Calculations on a complex of a gold substitutional and a fluorine interstitial defect in c-silicon (charge 0, spin 1, about Cs symmetry, nucleus: Si with 4 Si at 2.35 to 2.37 Å, 3.83 Å from the atom with the most spin, mean of 2 alike) with DD-PBE0 on HSE06 geometries (remark: the ground state is unsure; the isotropic part lacks core polarization) yield a Si-29 contact hyperfine constant of -11.6 MHz and a b(²⁹Si) (A∥ = a + 2b) of -0.26 MHz.
With DD-PBE0 on HSE06 geometries, we obtain for interstitial Fe in 4H-SiC [P63mc] (4H polytype, charge +1, spin 3/2, about C3v symmetry, nucleus: Si with 4 C at 1.81 to 2.01 Å and 1 Fe at 2.15 Å, 2.15 Å from the atom with the most spin, mean of 3 alike) (remark: the isotropic part lacks core polarization) a Si-29 contact hyperfine constant of 7.62 MHz and a b(²⁹Si) (A∥ = a + 2b) of -0.67 MHz.